Simulation summary

1. C dangling bond (backed by three Si, a C adatom over a second-layer C) with added OH near the interface of SiO2 on the polar faces of 4H-SiC, 0.4 Å into the a-SiO$_{2}$ from interface 1, (0001) Si face of 4H-SiC in contact with SiO$_{2}$: HSE06 (remark: one site in one model; shallow levels aren't counted; a lower structure may be missing; the defect moves or rebonds away from this site; its depth differs with its charge) favoured charge state with the Fermi energy at the 4H-SiC VBM 2 e, q at E$_{F}$ = E$_{CBM}$ (4H-SiC) 0.00 e
2. interstitial carbon close to the interface of Al$_{2}$O$_{3}$ with the (0001) face of 4H-SiC, 4H-SiC(0001)/a-Al$_{2}$O$_{3}$, Si face, interface 1, 1.1 Å into a-Al$_{2}$O$_{3}$, with 1 Al + 2 O nearest neighbours in charge state +2 and 3 Al + 1 O in charge state -2: HISS (remark: one site in one model; shallow levels aren't counted; includes a wider rearrangement of the stack; the defect moves or rebonds away from this site; its depth differs with its charge) favoured charge state with the Fermi energy at the 4H-SiC VBM 2 e, q at E$_{F}$ = E$_{CBM}$ (4H-SiC) -2 e